Computed values

r²SCAN run on Y4Si3Ge (Cm) finished: ΔEf = -0.9 eV/atom
GGA-PBEsol run on ZrAl₂Mn₃ (P4/mmm) (remark: doubtful: it relaxed to a cell whose proportions differ from the given one's by over 8%) finished: ΔEf = -0.1 eV/atom
PET-MAD-S 1.6+D3(BJ) (machine-learned potential) run on Na₈Se₃S (Pm3̄m) finished: ΔEf = -1.3 eV/atom
HSE run on Ti2PtAg (P4/mmm) (remark: doubtful: it includes the strain energy of another functional's geometry) finished: ΔEf = -0.3 eV/atom
r²SCAN+rVV10 run on LuZnNO (P4/mmm) finished: ΔEf = -1.9 eV/atom
r²SCAN+rVV10 run on Sc₄Ti₂MgZnN₂ (I4/mmm) finished: ΔEf = -1.0 eV/atom
LDA run on HfRu₂Al (R3̄m) (remark: doubtful: it includes the strain energy of another functional's geometry) finished: ΔEf = -0.7 eV/atom
PET-OMAD-S (machine-learned potential) run on V2C (P-31m) finished: ΔEf = -0.5 eV/atom; vs expt.: V2C (phase not stated): formation enthalpy -147.4 kJ/mol
GGA-PBEsol run on HgMn₃Se₃Te (P3m1) (remark: not the ground state) finished: ΔEf = -0.1 eV/atom
LDA run on Mo₂O₃ (R3̄c) (remark: doubtful: it includes the strain energy of another functional's geometry) finished: ΔEf = -2.2 eV/atom
RPA@r²SCAN run on ScPbIO₆ (P312) finished: ΔEf = -1.6 eV/atom
OFR2 run on Hf₂PdN (R3m) finished: ΔEf = -1.2 eV/atom
GGA-PBEsol run on Ge₂C₃ (C2/m) finished: ΔEf = 0.9 eV/atom
MS2 run on RbScTe₂ (P3̄m1) finished: ΔEf = -1.3 eV/atom
GGA-PBEsol run on BiScO₃ (R3c) finished: ΔEf = -2.4 eV/atom
SOGGA run on TiHfCN (P4mm) finished: ΔEf = -1.4 eV/atom
PET-OMat-S (machine-learned potential) run on HfMoNi₂Ge₄ (P4mm) finished: ΔEf = -0.3 eV/atom
rSCAN run on V₄SiC₂S (P6̄m2) finished: ΔEf = -0.7 eV/atom
MACE-MPA-0 (machine-learned potential) run on Nb₂FeZn₃ (R3̄m) finished: ΔEf = -0.1 eV/atom
r²SCAN run on CaSc2Au3 (P4/mmm) finished: ΔEf = -0.9 eV/atom
LDA run on ZrTiV2O8 (P1) (remark: doubtful: it includes the strain energy of another functional's geometry) finished: ΔEf = -3.1 eV/atom
WC run on RbNaMg₂As₂ (P4mm) (remark: doubtful: it includes the strain energy of another functional's geometry) finished: ΔEf = -0.6 eV/atom
PET-OMAD-S (machine-learned potential) run on Au₂TeS (Cmc2₁) finished: ΔEf = 0.1 eV/atom
r²SCAN+SOC run on Cu₂ZnGeS₂Se₂ (Fmm2) finished: ΔEf = -0.5 eV/atom
WC run on Ni₆SnSb (P6̄m2) (remark: doubtful: it includes the strain energy of another functional's geometry) finished: ΔEf = -0.2 eV/atom
MACE-MPA-0 (machine-learned potential) run on Hf₂SnSiO₈ (Cmm2) finished: ΔEf = -2.9 eV/atom
MACE-MPA-0 (machine-learned potential) run on Rb2ScO6Cl (Fm-3m) finished: ΔEf = -0.9 eV/atom
GGA-PBEsol run on Be₂CdSSe₂ (Cmc2₁) finished: ΔEf = -0.8 eV/atom
SCAN+rVV10 run on Ga₂AlPAs₂ (I4̄m2) finished: ΔEf = -0.5 eV/atom
MACE-MPA-0 (machine-learned potential) run on MnFePdGa (F4̄3m) finished: ΔEf = -0.2 eV/atom
RPA@r²SCAN run on TaNi₂In (Fm3̄m) finished: ΔEf = -0.2 eV/atom
rVV10 run on SrPb₃O₄ (Pm) finished: ΔEf = -1.7 eV/atom